{"formula": "H diffusion along the coincidence interface of Ir(111) with TiN(001)", "case": "surface cell ratio 16:11, misorientation 4.3°, ε1 = 3.6% and ε2 = 0.3% in TiN", "xc": "RPBE", "remark": "the same calculation in r2SCAN missed its lab check; an idealized interface", "segregation energy from the Ir lattice interior, most stable bulk site as reference (negative = stable segregation) [eV]": -0.76}